hexagonal BiIn₂ in P6₃/mmc, hexagonal (DFT-r2SCAN optimised crystal structure) was studied in r2SCAN+SOC + Boltzmann transport with a constant mean free path (remark: not checked against measurements; without dispersion, so weakly bound layers or chains may lie too far apart), where its transverse orbital magnetoresistance Δρ/ρ (averaged over three axes, with field times mean free path at 100 T nm) equals 3.9 %, its transverse orbital magnetoresistance Δρ/ρ (averaged over three axes, with field times mean free path at 1000 T nm) equals 79 %, its longitudinal orbital magnetoresistance Δρ/ρ (averaged over three axes, with field times mean free path at 100 T nm) equals 1.2 % and its longitudinal orbital magnetoresistance Δρ/ρ (averaged over three axes, with field times mean free path at 1000 T nm) equals 19 %.
the gas-phase reaction SiH3OCH(CH3)2 → CH3CHCH2 + SiH3OH was studied in r2SCAN-D4//PBE0-D3(BJ) (remark: not checked against measurements), where its reaction enthalpy at 298 K equals 65.3 kJ/mol.
gaseous CHClI (name: chloroiodomethyl radical) was studied in ωB97M-V without VV10//ωB97X-D3(BJ) (remark: not checked against measurements), where its mean static electronic polarizability equals 9.25 Å³.
Within HSE06 on r2SCAN geometries, an H atom (of a hydroxyl; nearest O at 1.016 and 1.47 Å; its O has Zn at 1.98 Å (which has 4 O), Ga at 2.08 Å (5 O), In at 2.21 Å (5 O)) at interstitial H (charge -1; as a hydroxyl; nearest metals Zn at 2.2 Å, Ga at 2.5 Å, Ga at 2.7 Å, In at 2.8 Å and Ga at 3.0 Å) in non-crystalline In–Ga–Zn oxide with [In]:[Ga]:[Zn] = 1:3:2 (remark: such values missed their lab check, which had only other elements; a learned potential made the glass; it may ionize in a larger cell; metals trap two of the electrons, and in HSE06 such forms are almost never as stable as charge +1; includes a lasting rearrangement of the glass) is found to have a quadrupole coupling C_Q of ²H of 0.156 MHz and a field-gradient asymmetry η of 0.01.
Within r2SCAN+SOC, orthorhombic Sn₆Ru₃Ba in Cmcm, orthorhombic (r2SCAN cell and atomic positions, with b > a > c) is found to have a ballistic conductance per area (across the (001) plane) of 0.299 ×10¹⁵ S/m², a ballistic conductance per area (across the (100) plane) of 0.182 ×10¹⁵ S/m², a ballistic conductance per area (across the (010) plane) of 0.0489 ×10¹⁵ S/m², a ballistic conductance per area (across the (110) plane) of 0.175 ×10¹⁵ S/m², a ballistic conductance per area (across the (101) plane) of 0.282 ×10¹⁵ S/m² and a ballistic conductance per area (across the (011) plane) of 0.294 ×10¹⁵ S/m².
Within rev-vdW-DF2, solid Ti(C16H22N2Si)(NMe2)2 (C16H22N2Si has SMILES Cc1c(C)c(C)[c-]([Si](C)(C)[N-]c2ccccn2)c1C) (molecular solid, P21/c, 4 f.u. per primitive cell) (remark: this method missed its lab check on differences between like compounds; this functional's sublimation energies depend on the pseudopotentials) is found to have a static sublimation energy (no vibrations) of 141.8 kJ/mol, a sublimation enthalpy at 298 K (estimated as the static energy minus 2RT) of 136.8 kJ/mol, an energy to separate the crystal into unrelaxed molecules of 148.0 kJ/mol and an energy change of a free molecule on relaxing from its shape in the crystal of -6.2 kJ/mol.
Within scalar-relativistic r2SCAN, a free pair of neutral phosphorus and potassium atoms (lowest-energy state found, separate α and β spatial orbitals) is found to have a net number of unpaired spins (1.6 Å apart) of 0.00, a net number of unpaired spins (1.8 Å apart) of 0.00, a net number of unpaired spins (2 Å apart) of 0.00, a net number of unpaired spins (2.2 Å apart) of 2, a net number of unpaired spins (2.4 Å apart) of 2 and a net number of unpaired spins (2.6 Å apart) of 2.
Va_Hf in hafnon (HfSiO₄) (charge -3, spin 1/2, about Cs symmetry, nucleus: Si with 4 O at 1.60 to 1.69 Å, 1.69 Å from the atom with the most spin) was studied in HSE06 hybrid DFT (remark: this charge is never the stable one; the isotropic part lacks core polarization), where its isotropic ²⁹Si hyperfine coupling a equals 33.0 MHz and its axial ²⁹Si hyperfine coupling b (A∥ = a + 2b) equals -0.98 MHz.
Within r2SCAN+rVV10 on rescaled r2SCAN geometries, Oᵢ diffusion in cubic Ni₃Si in Pm-3m, cubic (remark: not checked against measurements) is found to have a migration barrier for diffusion in three dimensions (without zero-point energy) of 0.94 eV and a migration barrier for diffusion in three dimensions (with zero-point energy from r2SCAN) of 0.87 eV.
Within transition-state theory on HSE06-D3(BJ)//r2SCAN+rVV10, imidazole adsorbed on amorphous Si3N4 with 4.3 NH2 and 4.3 NH per nm² (1.16 nm² cell) (remark: not checked against measurements; one patch of a glass that a learned potential made; the slab has a lower form) is found to have a Arrhenius activation energy of molecular desorption (250 °C) of 0.91 eV, a log10 of the rate constant of molecular desorption in s⁻¹ (150 °C) of 6.2, a log10 of the rate constant of molecular desorption in s⁻¹ (250 °C) of 8.3, a log10 of the rate constant of molecular desorption in s⁻¹ (350 °C) of 9.7 and a log10 of the rate constant of molecular desorption in s⁻¹ (450 °C) of 10.7.
CdI2-type VI₂ was studied in rev-vdW-DF2 (remark: not checked against measurements; open d shells are described poorly without a U), where its formation energy (from solid V and I₂ gas) equals -0.73 eV/atom.
The band of the antisymmetric Si-O stretch of O bonded to two Si (one mode per cell) at the reacting site after the step O-H* + SiMe3Cl → O-SiMe3* + HCl on amorphous SiO₂ with 4.1 OH/nm² (1.5 nm² supercell) was studied in r2SCAN+rVV10 (remark: not checked against measurements; one small patch, and a learned potential made the glass; the product may have lower forms), where its infrared intensity (per cell, field normal to the surface) equals 230 km/mol.
Se_Ru at the (111) CTB in cubic Ru in Fm-3m, cubic was studied in r2SCAN meta-GGA, where its Bader charge of Se (on the site nearest the fault plane) equals -0.36 e, its distance from Se to its nearest atom (on the site nearest the fault plane) equals 2.702 Å, its Bader charge of Se (far from the fault) equals -0.38 e, its distance from Se to its nearest atom (far from the fault) equals 2.745 Å and its relaxation volume (far from the fault) equals 3.3 Å³.
Within RPBE//r2SCAN+rVV10, the etch step (*Ge)(*Si)(*SiF)SiF → the surface without it + SiF2(g) (SiF2 leaving, with its neighbour's F; Ge in place of one of the site's Si neighbours) on Si(100)-(2×1):F with one F on each dimer atom (surface unit cell of 1.18 nm²) (remark: r2SCAN+rVV10 missed its lab check on desorption; for the first to leave a perfect terrace) is found to have a reaction energy (to the separated products) of 3.50 eV.
The reaction [O]* + MoO2Cl2 → Cl* + [O]MoO2Cl* at a full inhibitor layer of butanoic acid (bound by nPrCOOH → C4H7O* + O* + ½ H2; 3.9 per nm²) on Mo(110) (clean surface) (1.54 nm² supercell, gas pressure 10 Pa) was studied in transition-state theory on r2SCAN+rVV10 (remark: not checked against measurements; the product can fall back, so it assumes a further step that takes 1 s; with estimated vibrations), where its log10 of the net rate per site in s⁻¹, ignoring competing reactions (250 °C) equals 3.7, its log10 of the net rate per site in s⁻¹, ignoring competing reactions (400 °C) equals -0.2 and its log10 of the net rate per site in s⁻¹, ignoring competing reactions (550 °C) equals -2.7.
Within transition-state theory on r2SCAN+rVV10, the reaction O-H* + MoCl5 → O-MoCl4* + HCl at a full inhibitor layer of aniline (bound by aniline + OH* → C6H6N* + H2O; 2.3 per nm²), less one molecule per cell, on hydroxylated monoclinic ZrO₂(-111) with 4.5 bridging OH nm⁻² (1.33 nm² supercell, gas pressure 10 Pa) (remark: not checked against measurements; its electronic state is in doubt; with estimated vibrations) is found to have a Arrhenius activation energy of the reaction from the adsorbed state (400 °C) of 0.76 eV, a log10 of the prefactor of the reaction from the adsorbed state in s⁻¹ (400 °C) of 13.6, a log10 of the rate constant of the reaction from the adsorbed state in s⁻¹ (400 °C) of 7.9, a log10 of the reverse rate constant in s⁻¹ (400 °C) of 6.3 and a log10 of the reaction probability per collision (400 °C) of 0.0.
Within r2SCAN meta-GGA, an O atom (bonded to 2 Ga and 1 Zn; 2.59 Å from the defect) at interstitial H (charge -1; as H on metal; nearest metals Zn at 1.6 Å, In at 2.1 Å, Zn at 2.5 Å, Ga at 2.5 Å and Zn at 3.2 Å) in non-crystalline In–Ga–Zn oxide with [In]:[Ga]:[Zn] = 2:1:2 (remark: not checked against measurements; a learned potential made the glass; usually not the lowest form at this charge; includes a lasting rearrangement of the glass; without the cell's charged background, about 0.2 eV higher per unit of positive charge; with the core hole its sign may differ) is found to have an initial-state O 1s binding-energy shift (relative to its element's mean in the defect-free film) of 0.36 eV and an initial-state O 1s binding-energy shift (relative to the same atom without the defect) of -0.05 eV.
An O atom (neighbours Ga at 1.86 Å (which has 5 O), Ga at 1.94 Å (5 O), Zn at 1.99 Å (5 O), Zn at 2.16 Å (5 O); 2.51 Å from the defect) at interstitial H (charge 0; as H on metal; nearest metals Zn at 1.7 Å, Zn at 2.4 Å, Ga at 2.6 Å, Zn at 2.9 Å and Ga at 3.0 Å) in amorphous GaZnO_x (Ga/Zn = 1/1) was studied in r2SCAN meta-GGA (remark: a learned potential made the glass; this form is never the stable one in HSE06), where its net s spin on the atom (in its PAW sphere) equals 0.004 electrons and its net p spin on the atom (in its PAW sphere) equals 0.084 electrons.
the reaction of adsorbed H₂O with adsorbed O to form 2 adsorbed OH on aluminum-terminated Al₃Ta(110) was studied in harmonic transition-state theory on optB88-vdW//rev-vdW-DF2 (remark: the same calculation in rev-vdW-DF2 missed its lab check on barriers), where its log10 of the forward rate constant in s⁻¹ (200 °C, per site at unit coverages) equals 11.0, its log10 of the forward rate constant in s⁻¹ (300 °C, per site at unit coverages) equals 11.1, its log10 of the forward rate constant in s⁻¹ (400 °C, per site at unit coverages) equals 11.2 and its log10 of the backward rate constant in s⁻¹ (300 °C, per site at unit coverages) equals 4.8.
An O atom (bonded to 3 In; 3.74 Å from the defect) at an O vacancy holding one H (charge +1; as H on metal; the missing O was bonded to 3 In; nearest metals In at 1.9 Å, In at 2.3 Å, In at 2.4 Å, In at 3.4 Å and In at 4.0 Å) in amorphous In2O3 was studied in HSE06 on r2SCAN geometries (remark: such values missed their lab check; a learned potential made the glass), where its quadrupole coupling C_Q of ¹⁷O equals 4.54 MHz.
Within optB88-vdW//PBE0-D3(BJ), the gas-phase reaction AlH2(CH2CHCH2) → AlH + CH3CHCH2 (remark: the same calculation in ωB97M-V missed its lab check on main-group barriers; the saddle lies below the separated products) is found to have an activation enthalpy at 298 K (one step) of 104.4 kJ/mol.
Within transition-state theory on HSE06-D3(BJ)//r2SCAN+rVV10, the reaction [C6H5N]H* + MoCl5 → [C6H5N]MoCl4* + HCl at a full inhibitor layer of aniline (bound by aniline → C6H6N* + H*; 1.7 per nm²), less one molecule per cell, on HfO₂ (amorphous, bare surface) (1.19 nm² supercell, gas pressure 10 Pa) (remark: not checked against measurements; an upper limit; one patch of a glass that a learned potential made; the reference layer relaxed to a lower form; with estimated vibrations) is found to have a log10 of the reaction probability per collision (400 °C) of 0.0.
Within HSE06 on r2SCAN geometries, a Zn atom (bonded to 4 O; 3.82 Å from the defect) (the higher in coupling of 2 such) at an O vacancy holding two H (charge 0; as two H on metals; the missing O was bonded to 2 In, 1 Ga and 1 Zn; nearest metals Ga at 1.7 Å, Zn at 2.0 Å, In at 2.2 Å, In at 2.6 Å and Zn at 3.3 Å) in amorphous phase of InGaZnO₄ (3 K/ps quench) (remark: such values missed their lab check; a learned potential made the glass) is found to have a quadrupole coupling C_Q of ⁶⁷Zn of 27.1 MHz.
pseudomorphic Ni on Pt(100) was studied in rev-vdW-DF2 (remark: the same calculation in r2SCAN+rVV10 missed its lab check on wetting), where its energy per atom to add monolayer 1 from the unstrained bulk metal (negative if it wets) equals 0.05 eV, its energy per atom to add monolayer 2 from the unstrained bulk metal equals 0.13 eV, its energy per atom to add monolayer 3 from the unstrained bulk metal equals 0.11 eV, its change in surface energy from the first monolayer, against the bulk metal equals 0.11 J/m² and its energy per atom to bury the first monolayer under the substrate's top layer equals -0.32 eV.